Simulation summary

Calculations on molybdenum thermal ALD on Mo(110), precursor MoO2Cl2, second reactant NH3, third reactant H2 (doses: 10 Pa for 2 s then 100 Pa for 10 s then 100 Pa for 10 s, with 5 s purges) with a mean-field microkinetic model on r²SCAN+rVV10//rev-vdW-DF2 (worse than guessing on published processes) (remark: this model missed its lab check; saturation is unsure, as dense layers rebuild the surface; no growth of Mo, with solid MoN favoured; that may be false, as this functional puts deposition too far uphill; not yet steady) yield a net Mo GPC at 100 °C of 0.0055 atoms/nm². Calculations on MoCl5/SiH4/H2 thermal ALD of Mo3Si (dosed in that order) on Si-terminated Mo3Si(110) (doses: 10 Pa for 2 s then 100 Pa for 10 s then 100 Pa for 10 s, with 5 s purges) with a mean-field microkinetic model on r²SCAN+rVV10//rev-vdW-DF2 (worse than guessing on published processes) (remark: this model missed its lab check; some by-products' volatility is assumed; no growth of Mo3Si; that may be false, as this functional puts deposition too far uphill; the amount may depend on the film's assumed reach) yield a net Mo GPC at 100 °C of 0.00 atoms/nm², a net Si GPC at 100 °C of 0.00 atoms/nm², a net Mo GPC at 200 °C of 0.00 atoms/nm² and a net Si GPC at 200 °C of 0.00 atoms/nm².